DFT results

According to RPA@r2SCAN, B4P3N [Imm2] (remark: doubtful: the cell and its end members may not have kept one structure) has a ΔE_mix vs. Fmm2 BN and Fmm2 BP of 186.1 meV atom⁻¹.